formula	space group	system	theory	remark	net magnetic moment μ [μB/atom]
Mg3MnO4	Cmmm	-	mTASK	-	0.00
TiCo4Ir3	I4/mmm	at 9 GPa	r2SCAN	doubtful	1.13
Fe2Pt7	P-62m	-	optPBE-vdW	-	0.95
GdI3O9	P21/c	-	LDA+U	-	0.54
MnFe6Ge6	P6/mmm	-	PBEsol	-	0.93
Mn5Fe2Ni7	P4/mmm	+1.2% biaxial strain in the (001) plane	PBEsol	-	2.01
Fe2PdAl2B2	Cmmm	-2.4% biaxial strain in the (001) plane	HSE06	-	0.55
Sn2VMo2Se10	P-3m1	-	TM	-	0.08
CrTi2HfN4	R3m	at 6 GPa	r2SCAN	-	0.29
Mn3Pt	P-4m2	+4.5% biaxial strain in the (100) plane	WC	-	0.00
Cr3Ni2	P4/mmm	-	r2SCAN	doubtful	1.60
Sb4MnSe8	R-3m	+0.8% biaxial strain in the (0001) plane	HSE06	doubtful: the run may have ended in a false, metastable or unconverged electronic or spin state	0.32
Mn2Ir4GaAl	P4/mmm	-	PBEsol+SOC	-	1.00
Pb2CoWO6	C2/m	-	PBEsol	-	0.30
Sr2Fe3O5	Immm	on the lattice of Sr2Cu3O5	PBEsol	-	1.05
CrPt5	Pm	+2.4% uniaxial strain along [010]	HSE03	-	0.00
Mn7InN2	P4/mmm	-	SOGGA	doubtful	0.05
SrCrS2	P4/nmm	-	PBEsol	-	0.96
VSn2Se6	C2/m	+2% uniaxial strain along [010]	vdW-DF-C09	-	0.13
Fe2Co4Pd	R3m	-	TM	-	1.76
NbNi7	Fm-3m	-	r2SCAN	-	0.28
Co3Ni4	I4/mmm	+2.4% uniaxial strain along [001], other dimensions held	PBEsol	-	1.04
GdKS2	R-3m	-	r2SCAN	-	1.75
VMn2GaO6	R3	-0.8% biaxial strain in the (0001) plane	r2SCAN	-	1.00
ordered Ba1.5Sr0.5VO4	Amm2	-	v2-sregTM	-	0.14
Sc3Hf3MnTeSe	P-6	spins ferromagnetic	r2SCAN	-	0.24
Ti5Mg4	I4/mmm	-	PBEsol	-	0.07
CoIrSi	P63/mmc	on the lattice of CoNiSi	PBEsol	-	0.00
BaAg2MnO4	I222	-	PBEsol	-	0.38
SmScSi	I4/mmm	on the lattice of LuScSi	PBEsol+SOC	-	2.01
MnCo2Pb	Fm-3m	+1.5% uniaxial strain along [001], other dimensions held	PBEsol	-	1.28
Mn4FePtNi4	P4mm	+1.6% biaxial strain in the (001) plane, other dimensions held	HSE06	-	2.33